Simulation summary

We ran LDA on tetragonal SiS₂ (I4̄2d) and found that its energy of formation is -0.75 eV/atom. When SiS2 (Ibam) is measured, the formation enthalpy is -250.6 kJ/mol (298 K).
When Sr2CaZn3 (P4/mmm) is calculated with LDA (remark: doubtful: it includes the strain energy of another functional's geometry), the energy of formation is -0.15 eV/atom.
We ran optB88-vdW on TaWZr₂C₄ (P2/m) and found that its energy of formation is -0.71 eV/atom.
We ran PET-OMat-S (machine-learned potential) on RbMgAgTe₂ (I4̄m2) and found that its energy of formation is -0.78 eV/atom.
We ran r²SCAN+SOC on Sr₂PdAgN (P4/mmm) and found that its energy of formation is -0.46 eV/atom.
When TiHfSb (I4mm) is calculated with vdW-DF3-opt2, the energy of formation is -0.40 eV/atom.
We ran LDA on In2GeS (I-42d) and found that its energy of formation is -0.26 eV/atom.
When SrAl₂S₄ (I422) is calculated with GGA-PBEsol, the energy of formation is -1.48 eV/atom.
We ran LDA on Sn4Se7S (R3m) and found that its energy of formation is -0.33 eV/atom.
We ran PET-OMAD-S (machine-learned potential) on LaPtGa₃ (I4mm) and found that its energy of formation is -0.84 eV/atom.
We ran MACE-MPA-0 (machine-learned potential) on Ca₃MgO₄ (Cmmm) and found that its energy of formation is -2.96 eV/atom.
We ran HSE on NiZn₄Cu₂ (I4/mmm) and found that its energy of formation is -0.10 eV/atom.